compound & case & method & result \\
\hline
CoCl2 & sheet, +3.6% biaxial strain in its plane & HSE06 & net spin moment 1.00 μB/atom \\
WZ indium arsenide & +0.75% [1$\bar{1}$00]/[11$\bar{2}$0] shear strain & PET-MAD-S 1.6 (machine-learned potential) & E$_{strain}$ 0.093 meV/atom; shearing stress (τ) 0.170 GPa \\